Ba2Cu4Sn3Bi (space group No. 115) by HISS (remark: doubtful) → average DOS within approximately ±0.2 eV of the Fermi level 0.433 states/eV per atom